First-principles data

Mg2Sb (Fm-3m), on the lattice of Mg2Pb
functional: SevenNet-0 (machine-learned potential)
GH: 10.00 GPa
aggregate Young's modulus Y (VRH): 27.30 GPa
single-crystal elastic constant C11: 45.83 GPa
single-crystal elastic constant C12: 27.71 GPa
single-crystal elastic constant C44: 10.68 GPa
ν_VRH: 0.365

Ga2Al2AsSb3 (R3m), -0.5% biaxial strain in the (0001) plane
functional: GGA-PBEsol
cell parameter a: 4.249 angstrom
lattice parameter c: 41.89 angstrom
calculated density: 4.819 g/cm3
mean nearest-neighbor separation: 2.577 angstrom
minimum first-shell distance around As: 2.462 angstrom
maximum distance from As to its first-shell neighbors: 2.556 angstrom

Ag2CoMnO4 (I-4m2)
functional: PET-OMat-S (machine-learned potential)
remark: without LO-TO splitting
top zone-centre optical mode: 437 1/cm

TiSiO4 (titanium orthosilicate) (P21)
functional: B3LYP
calculated lowest direct bandgap: 6.050 eV

ordered PbS0.5Se0.5, freestanding sheet
functional: DFT-LDA
remark: doubtful
conduction band minimum below the vacuum level: 3.3 eV

rhombohedral LaAlO3 (R-3c), at 9 GPa
functional: DFT-LDA
calculated bandgap: 3.8 eV
measured: LaAlO3 (perovskite, R-3c) at ambient pressure: band gap 5.6 eV

MnPd2As (Fm-3m)
functional: MACE-MPA-0 (machine-learned potential)
formation energy per atom: -0.2 eV/atom

SnBi2Se4, freestanding sheet
functional: GGA-PBEsol
remark: doubtful: it includes the strain energy of another functional's geometry
formation energy per atom: -0.3 eV/atom